First-principles data

| Formula | Space group | System | Theory | Remark | Result |
|---|---|---|---|---|---|
| RbNaH2O2 | Pm | +1% biaxial strain in the (001) plane | r²SCAN | - | volume 16.4 Å³ per atom |
| Ta2O5 (tantala) | Pmmn, orthorhombic | at 12 GPa | PBE | - | change in volume -5.017 % |
| Fe3Mn4Pt | I4/mmm | - | LDA | doubtful: a missing or small moment may come from starting with too little spin, or none | formation energy -0.08 eV per atom |
| Ti2NbVO8 | Pmmm, orthorhombic | - | PET-OMat-S (machine-learned potential) | - | volume 11.1 Å³ per atom |
| HfTiO4 (hafnium titanate) | P21212, orthorhombic | - | PBEsol | - | longest distance from O to its first shell of neighbours 2.164 Å |
| W6C5 | C2/m | +1.5% uniaxial strain along [100] | LDA | doubtful | energy relative to the unstrained cell 3.925 meV/atom |
| TiSi2C3 | P3m1, trigonal | - | PBE | - | lattice constant a 3.165 Å; lattice constant c 15.73 Å; density 3.407 g/cm³; mean distance to the nearest neighbour 1.925 Å |
| TaNb3P4 | Pmm2 | - | MACE-MPA-0 (machine-learned potential) | - | bulk modulus 206 GPa |